## Na2H3CO4F (space group P21/m), +1% biaxial strain in the (010) plane
r2SCAN meta-GGA results
distance from Na to its farthest first-shell neighbor: 2.501 angstrom
perpendicular strain ε_⊥ along the (010) normal: -0.479 %

## LiNaSi₂ (space group #44), at 3 GPa
DFT (PBE) results
distance from Na to its farthest first-shell neighbor: 3.047 angstrom
relative volume change: -15.01 %

## Mn₂LiNaS₄ (space group #25), +0.5% biaxial strain in the (001) plane
DFT (PBE) results
remark: not the ground state
distance from Na to its farthest first-shell neighbor: 2.859 angstrom
perpendicular strain ε_⊥ along the (001) normal: -0.379 %

## sodium chromite (space group #12), -3% biaxial strain in the (001) plane
DFT (PBEsol) results
distance from Na to its farthest first-shell neighbor: 2.311 angstrom
perpendicular strain ε_⊥ along the (001) normal: 1.897 %

## T1-phase sodium niobate (space group #63), -1.5% biaxial strain in the (001) plane
DFT (PBEsol) results
distance from Na to its farthest first-shell neighbor: 2.863 angstrom
perpendicular strain ε_⊥ along the (001) normal: 0.727 %

## In₂AgNaS₄ (space group #12), at 3 GPa
DFT (PBEsol) results
distance from Na to its farthest first-shell neighbor: 2.790 angstrom
relative volume change: -4.245 %

## Bi₂Na₂S₃Se (space group #44), -1.2% uniaxial strain along [010]
DFT (PBE) results
distance from Na to its farthest first-shell neighbor: 3.192 angstrom
mean transverse strain ε_trans: 0.227 %

## CdNa (space group #59), -2.4% uniaxial strain along [100]
DFT (PBEsol) results
distance from Na to its farthest first-shell neighbor: 3.463 angstrom
mean transverse strain ε_trans: 0.549 %

## HgNa₂GeO₄ (space group #25)
DFT (PBEsol) results
distance from Na to its farthest first-shell neighbor: 2.392 angstrom

## ScY₂NaS₄ (space group #12), +3% uniaxial strain along [010]
DFT (PBE) results
distance from Na to its farthest first-shell neighbor: 2.814 angstrom
mean transverse strain ε_trans: -0.795 %

## CuNa₂P (space group #63), +1.2% uniaxial strain along [100]
DFT (PBEsol) results
distance from Na to its farthest first-shell neighbor: 3.287 angstrom
mean transverse strain ε_trans: -0.099 %